First-principles data

r2SCAN with HSE06 band edges predicts that a substitutional Li dopant in Ge (remark: a further charge may be stable; this method missed its lab check) has a maximum stable charge state of 0.00 e. r2SCAN molecular dynamics gives the recoil ejection of O from the surface of initially clean Al(100) surface with O at a coverage of 3.1 × 10¹⁴ cm⁻² (single recoil event of 10.07 eV, outermost O knocked outward at 0° to the surface normal, 3 O-Al bonds to the substrate, 1.27 nm² supercell at 0 K) an atomic-sphere magnetic moment of the O at t = 57.08 fs of 1.24 μ_B, an atomic-sphere magnetic moment of the O at t = 71.85 fs of 1.28 μ_B and an atomic-sphere magnetic moment of the O at t = 88.15 fs of 1.31 μ_B.